Calculated properties

DFT-PBEsol predicts that As substituting for Ge (site 4 of 6) in SnGe3Si in Cm (1 in 18) has a substitution energy E_sub of 0.49 eV.

hybrid DFT (HSE06) gives an arsenic substitutional on sulfur (As_S) (site 2 of 3) in Ag₂GeSbS₄ in Pmn2₁, #31 (substituted fraction x = 1/16) (remark: doubtful: the cells may differ in a second way, such as a distortion that only some of them made, so their differences needn't come from the stated change) a N(E) within ~0.4 eV of EF of 0.123 states/eV per atom.